With r²SCAN, we obtain for tetragonal Bi2NiRuZr2 (#122) a formation energy of -0.5 eV/atom.
With r2SCAN-L, we obtain for Zr3Ni2Si3Ge (Cm) a mean density of states in a window of roughly ±0.2 eV centred on EF of 0.383 states/eV per atom.